- the reaction H2* + O* → OH* + H* on Ru(10-15) precovered with 8.9 O per nm², 1.35 nm² cell: harmonic transition-state theory on optB88-vdW//rev-vdW-DF2 (remark: the same calculation in rev-vdW-DF2 missed its lab check on clean surfaces' barriers; the layer rearranges into a higher form than its reference, and a lower one may exist; the search may have missed a lower arrangement of the layer) log₁₀(k1/s⁻¹), forward step, per site with θ = 1 for each adsorbed reactant, T = 200 °C 8.4, log₁₀(k1/s⁻¹), forward step, per site with θ = 1 for each adsorbed reactant, T = 300 °C 9.0, log₁₀(k1/s⁻¹), forward step, per site with θ = 1 for each adsorbed reactant, T = 400 °C 9.5, lg(k_rev/s⁻¹) at 300 °C, site-normalised, unit coverages 2.8
- Ir–ligand bond breaking in Ir(CH3NC(CH3)NCH2)(CO)2* to produce Ir(CO)2* + CH3NC(CH3)NCH2* on the Al/Ir-terminated IrAl(110) slab: harmonic transition-state theory on rev-vdW-DF2 (remark: this method missed its lab check on barriers) log₁₀ of the forward rate constant kf (s⁻¹) at 200 °C 7.3, log₁₀ of the forward rate constant kf (s⁻¹) at 300 °C 8.2, log₁₀ of the forward rate constant kf (s⁻¹) at 400 °C 8.8, lg(k_rev/s⁻¹) at 300 °C, site-normalised, unit coverages 1.7
- the reaction cyclo[C(CH2CH3)(SiI2)CHCHCHCH]* → (EtCp)* + SiI2* on Ru/Si-terminated CsCl-type RuSi(110): harmonic transition-state theory on RPBE//rev-vdW-DF2 log₁₀ of the forward rate constant kf (s⁻¹) at 200 °C -0.1, log₁₀ of the forward rate constant kf (s⁻¹) at 300 °C 2.1, log₁₀ of the forward rate constant kf (s⁻¹) at 400 °C 3.7, lg(k_rev/s⁻¹) at 300 °C, site-normalised, unit coverages 9.2
- reaction HCl* + O* → OH* + Cl* on Si-terminated tetragonal MoSi2(112): harmonic transition-state theory on rev-vdW-DF2 (remark: this method missed its lab check on barriers; the surface itself rearranges) log₁₀(k1/s⁻¹), forward step, per site with θ = 1 for each adsorbed reactant, T = 200 °C 12.3, log₁₀(k1/s⁻¹), forward step, per site with θ = 1 for each adsorbed reactant, T = 300 °C 12.2, log₁₀(k1/s⁻¹), forward step, per site with θ = 1 for each adsorbed reactant, T = 400 °C 12.0, lg(k_rev/s⁻¹) at 300 °C, site-normalised, unit coverages -1.2
- reaction of adsorbed cyclo[CCH2CH(O)CHCHCH] with adsorbed O to adsorbed cyclo[CCHCH(O)CHCHCH] and OH on Mo(110): harmonic transition-state theory on rev-vdW-DF2 (remark: this method missed its lab check on barriers) log₁₀(k1/s⁻¹), forward step, per site with θ = 1 for each adsorbed reactant, T = 200 °C -0.5, log₁₀(k1/s⁻¹), forward step, per site with θ = 1 for each adsorbed reactant, T = 300 °C 1.9, log₁₀(k1/s⁻¹), forward step, per site with θ = 1 for each adsorbed reactant, T = 400 °C 3.6, lg(k_rev/s⁻¹) at 300 °C, site-normalised, unit coverages 8.7
- surface reaction TiI4(ads) + AlI2(ads) → AlI3(ads) + TiI3(ads) on Al-terminated Al3Ti(110): harmonic transition-state theory on rev-vdW-DF2 (remark: this method missed its lab check on barriers; close to its periodic image, so may depend on the cell's size; further bonds break past the saddle) log₁₀(k1/s⁻¹), forward step, per site with θ = 1 for each adsorbed reactant, T = 200 °C 10.1, log₁₀(k1/s⁻¹), forward step, per site with θ = 1 for each adsorbed reactant, T = 300 °C 10.5, log₁₀(k1/s⁻¹), forward step, per site with θ = 1 for each adsorbed reactant, T = 400 °C 10.8, lg(k_rev/s⁻¹) at 300 °C, site-normalised, unit coverages 9.3
- the reaction Ti(N(CH3)2)2Cl2* + AlH(CH3)2* → Ti(N(CH3)2)2Cl* + AlH(CH3)2Cl* on Al-terminated γ-TiAl(110): harmonic transition-state theory on RPBE//rev-vdW-DF2 (remark: the saddle is only one stage's, and another may be higher; DFT didn't follow the whole path) log₁₀(k1/s⁻¹), forward step, per site with θ = 1 for each adsorbed reactant, T = 200 °C 5.5, log₁₀(k1/s⁻¹), forward step, per site with θ = 1 for each adsorbed reactant, T = 300 °C 6.9, log₁₀(k1/s⁻¹), forward step, per site with θ = 1 for each adsorbed reactant, T = 400 °C 8.0
- reaction CoCp(CO)* → Co(Cp)* + CO* on Si-terminated CoSi2(111): harmonic transition-state theory on RPBE//rev-vdW-DF2 log₁₀ of the forward rate constant kf (s⁻¹) at 200 °C 9.3, log₁₀ of the forward rate constant kf (s⁻¹) at 300 °C 10.0, log₁₀ of the forward rate constant kf (s⁻¹) at 400 °C 10.6, lg(k_rev/s⁻¹) at 300 °C, site-normalised, unit coverages -0.4